Compound  Case  Functional  Remark  Final-state energy relative to the separated reactants (products still adsorbed) [eV]
α-cristobalite SiO<sub>2</sub>(101) surface with 4.9 single silanols/nm²  etch step (*O)3Si(CF3) + HF(g) + H2O(g) → (*O)2SiF(CF3) + *OH + H2O(g) (HF breaking the Si-O back bond, with H2O as the proton's relay), A<sub>cell</sub> = 1.63 nm²  r2SCAN+rVV10  not checked against measurements; the product is barely a minimum  0.10